Calculated properties

Q: What does r²SCAN+rVV10 give for a-Sn–Ge–In–O (17.9 at.% Sn, 10.3 at.% Ge, 6.2 at.% In and 65.6 at.% O) (remark: a learned potential made the glass)?
A: The site-averaged Ge Born charge is 3.69 e, the site-averaged In Born charge is 3.44 e, the site-averaged O Born charge is -2.02 e and the site-averaged Sn Born charge is 4.10 e.

Q: What does r²SCAN+rVV10 give for a-La–Hf–Bi–O (18.7 at.% La, 13.4 at.% Hf, 5.2 at.% Bi and 62.7 at.% O) (remark: a learned potential made the glass)?
A: The site-averaged Bi Born charge is 3.84 e, the site-averaged Hf Born charge is 4.80 e, the site-averaged La Born charge is 4.19 e and the site-averaged O Born charge is -2.60 e.